Formula	Space group	Theory	Result
K2AgMnF6	Fm-3m	r2SCAN	largest local spin magnetic moment μ$_{spin}$ 4.040 μB
In$_5$AlN$_6$	No. 157	PET-OMAD-S (machine-learned potential)	enthalpy of formation -0.25 eV/atom